compound & case & functional & remark & mean surface-adsorbate Si-O bond length [angstrom] & average total Bader charge of the largest chemisorbed fragment of a molecule [e] & change in cell dipole moment relative to the uninhibited surface, positive with the positive end outward [e Å] \\
\hline
amorphous HfO$_{2}$ with 6.7×10¹⁴ OH/cm² & inhibitor layer of (dimethylamino)dimethyl(octyl)silane (bound by SiMe2(nOct)(NMe2) + H* → SiC10H23* + C2H7N), 1.19 nm² cell, 0.8 molecules per nm² & r2SCAN+rVV10 & one patch of a glass that a learned potential made; sensitive to the site; this layer may not form & 1.63 & 0.81 & -0.05 \\